First-principles data

Within r2SCAN, Sc₃Zn₂ in P4/mmm, No. 123 is found to have an imaginary part of the dielectric constant due to interband transitions at 3 eV of 11 and an imaginary part of the dielectric constant due to interband transitions at 5 eV of 6.0.